DFT results

| crystal | symmetry | case | theory | remark | result |
|---|---|---|---|---|---|
| Ru4Al3B2 | P4/mmm | neutral missing aluminum atom (V_{Al}) (next to 4 Al, 2 B and 8 Ru), 36-atom supercell, elemental reference states | HSE06 | doubtful: it includes the strain energy of another functional's geometry | formation energy 3.7 eV |
| (010) MnCo3Ga2 surface | Cmmm | thickness t = 5.9 Å | HSE06 | doubtful: it includes the strain energy of another functional's geometry | γ_surf 1.0 J m-2 |
| InGa3Se3S | - | two-dimensional structure | PBEsol | - | ionization energy 6.0 eV |
| tau-manganese aluminum | P4/mmm | tantalum atom occupying a manganese lattice site (Ta_{Mn}), substituted fraction x = 1/16 | r2SCAN+rVV10 | doubtful | net magnetic moment of the simulation cell (spin only) 40.37 μB |
| C3NH5Br | - | iodine atom occupying a bromine lattice site (I_{Br}) in a sheet, I doping level: 25% | TASK | doubtful | E_vac − E_CBM 2.6 eV |
| TiTa2VSi8 | C2 | neutral missing silicon atom (Va_{Si}) (next to 4 Si, 2 Ta and 2 V), 36-atom supercell, elemental reference states | HSE06 | doubtful: it includes the strain energy of another functional's geometry | formation energy -0.2 eV |
| Ti3Fe2Ga | P4/mmm | - | optB88-vdW | doubtful: it includes the strain energy of another functional's geometry | enthalpy of formation -0.4 eV per atom |
| Sn4SiCGe4 | P1 | - | HSE06 | - | calculated band gap Eg 0.4 eV |
| Ti3VC2N2 | Cm | - | PBEsol | - | DOS near EF (about ±0.4 eV) 0.403 states/eV per atom |
| 1T-titanium disulfide | P-3m1 | gold atom occupying a titanium lattice site (Au_{Ti}), substituted fraction x = 1/9 | LDA | - | ΔE_sub 5.4 eV |
| (101) WPtAu surface | P4/nmm | thickness t = 8.1 Å | vdW-DF3-opt2 | doubtful: it includes the strain energy of another functional's geometry | γ_surf 2.1 J m-2 |
| Ba2CN2Br2 | C2/m | - | r2SCAN | - | volume per atom 27 Å³/atom |
| SrHfP2 | R3m | neutral interstitial lithium atom (Li_{i}), supercell size: 28 atoms | TASK | - | DOS near EF (about ±0.4 eV) 0.153 states/eV per atom |
| RuPtP | F-43m | (110) surface, 11.8 Å film | rMGGAC | doubtful | DOS near EF (about ±0.2 eV) 0.469 states/eV per atom |
| (11-20) ZrAuGa surface | P-6m2 | thickness t = 8.7 Å | r2SCAN+SOC | - | DOS near EF (about ±0.2 eV) 0.651 states/eV per atom |
| Na4TlI5 | Immm | (010) surface, 9.9 Å film | PET-MAD-S 1.6+D3(BJ) (machine-learned potential) | - | γ_surf 0.2 J m-2 |
| Ta4Al5 | I4/mmm | - | PBEsol | - | DOS near EF (about ±0.4 eV) 0.427 states/eV per atom |
| PtAu3 | P-6m2 | - | LDA | - | calculated band gap Eg 0.0 eV |
| PbBi2S4 | R-3m | neutral Pb-on-Bi antisite, 28-atom cell, from the pure elements | optB86b-vdW | doubtful: it includes the strain energy of another functional's geometry | formation energy 0.4 eV |
| Ba3Mg4Zn4 | I-42m | neutral antisite magnesium on the zinc sublattice (Mg_{Zn}), supercell size: 33 atoms | r2SCAN+SOC | - | DOS near EF (about ±0.4 eV) 0.752 states/eV per atom |
| CoAuSn4 | R-3m | - | PBEsol | - | DOS near EF (about ±0.2 eV) 0.430 states/eV per atom; modulus of rigidity (Hill average) 25.67 GPa; Hill-averaged Young's modulus 70.34 GPa; elastic tensor component C11 123.9 GPa; elastic tensor component C12 72.20 GPa; elastic tensor component C13 76.57 GPa |
| La5Rh2Au | Fmmm | neutral antisite gold on the rhodium sublattice (Au_{Rh}) (site 1 of 2), supercell size: 32 atoms | HISS | - | DOS near EF (about ±0.4 eV) 0.875 states/eV per atom |
| lithium oxide | - | (311) slab, about 14 Å thick, with silver in place of the outermost lithium | HSEsol | - | E_vac − E_CBM 3.1 eV |
| MgCd2HgTe4 | R3m | - | HISS | - | conduction-band effective mass 0.10 mₑ |
| ZrTiSn | - | (001) slab, slab thickness of about 8 Å, indexed in the ordered cell, Sn atoms nearest the surface replaced with Pb | HSE12 | - | calculated band gap Eg 0.0 eV |
| Sn2HfSiO6 | R3 | two-dimensional structure, 1 layer thick | r2SCAN+rVV10 | - | E_vac − E_CBM 1.8 eV |
| CaMg5Cu2 | Immm | - | r2SCAN | - | enthalpy of formation 0.0 eV per atom |
| B2 iron monosilicide | - | zinc atom occupying a silicon lattice site (Zn_{Si}), substituted fraction x = 1/16 | r2SCAN | - | lattice parameter a 2.731 Å; average bond length at the dopant site (8 nearest neighbors) 2.425 Å; per-atom volume change ΔV/V0 0.416 % |
| Ni2VPO7 | Cm | - | AM05+U | - | largest single-site spin moment (m_max) 1.800 μB |
| Mg2NiBr6 | C2/m | two-dimensional structure, 1 layer thick | r2SCAN+rVV10 | - | cleavage energy 0.2 J m-2 |
| (010) CoPt2Ni3 surface | Cm | thickness t = 3.9 Å | r2SCAN | - | net spin moment 1.0 μB per atom |
| Mg6Ir2Rh | - | (0001) slab, slab thickness of about 8 Å, indexed in the ordered cell, Mg atoms nearest the surface replaced with In | HISS | - | DOS near EF (about ±0.2 eV) 0.190 states/eV per atom |